First-principles data

We ran r2SCAN on r2SCAN+rVV10 geometries on a free-standing (201) film of 5 cation layers cut from antipolar orthorhombic (Pbca) ZrO2 (indexed on a 10.1 × 5.3 × 5.1 Å cell, bare) (remark: not checked against measurements; it may have no barrier to the lower form; only metastable) and found that its surface energy (mean of both faces) is 1.54 J/m², its energy relative to the bulk monoclinic (P21/c) phase is 764.6 meV per cation and its magnitude of the difference between its faces' vacuum levels is 0.28 eV. When a free-standing (210) film of 7 cation layers cut from antipolar orthorhombic (Pbca) HfO2 (indexed on a 10.0 × 5.2 × 5.0 Å cell, bare) is calculated with PBEsol on r2SCAN+rVV10 geometries (remark: not checked against measurements), the surface energy (mean of both faces) is 1.77 J/m², the energy relative to the bulk monoclinic (P21/c) phase is 616.1 meV per cation, the energy of the crystal that it was cut from relative to the bulk monoclinic (P21/c) phase is 42.3 meV per cation and the magnitude of the difference between its faces' vacuum levels is 0.12 eV. We ran LDA on r2SCAN+rVV10 geometries on a free-standing (010) film of 4 cation layers cut from polar orthorhombic (Pca21) Hf0.5Zr0.5O2 (polar axis c, Hf and Zr in alternate planes, in-plane lattice relaxed, with areas as cut, bare) (remark: not checked against measurements) and found that its surface energy (mean of both faces) is 1.99 J/m², its energy relative to the bulk monoclinic (P21/c) phase is 869.8 meV per cation, its energy of the crystal that it was cut from relative to the bulk monoclinic (P21/c) phase is 43.3 meV per cation and its magnitude of the difference between its faces' vacuum levels is 0.00 eV. We ran PBEsol on r2SCAN+rVV10 geometries on a freestanding 3-cation-layer (100) slab cleaved from bulk C2/m β-Ga2O3 (bare slab, Miller indices for a 12.2 × 3.0 × 5.8 Å cell) (remark: not checked against measurements) and found that its surface energy (mean of both faces) is 0.82 J/m², its energy relative to the bulk β (C2/m) phase is 300.1 meV per cation and its magnitude of the difference between its faces' vacuum levels is 1.86 eV. We ran LDA on r2SCAN+rVV10 geometries on a freestanding anatase-phase (I41/amd) TiO2 nanosheet with (101) faces and 2 cation layers (clean surface) (remark: not checked against measurements) and found that its surface energy (mean of both faces) is 0.71 J/m² and its magnitude of the difference between its faces' vacuum levels is 0.00 eV.